Simulation summary

formula	space group	functional	remark	ΔE$_{f}$ [eV/atom]
NbVIr2O8	Immm	TM	doubtful: it includes the strain energy of another functional's geometry	-1.69